| Formula | Case | Functional | Remark | ΔE_B(O 1s, initial state) with respect to the pristine-film O average [eV] | Initial-state chemical shift of the O 1s XPS binding energy from the same atom's defect-free value [eV] |
|---|---|---|---|---|---|
| amorphous InGaZnO4 of low density (5.53 g/cm³) | O atom (bonded to 3 In and 1 Ga; 2.43 Å from the defect) at an O vacancy (charge 0; the missing O was bonded to 3 In and 1 Ga; nearest metals In at 1.5 Å, Ga at 1.8 Å, In at 2.6 Å, In at 2.7 Å and Ga at 3.2 Å) | r2SCAN meta-GGA | not checked against measurements; a learned potential made the glass; includes a lasting rearrangement of the glass; with the core hole its sign may differ | 0.44 | 0.23 |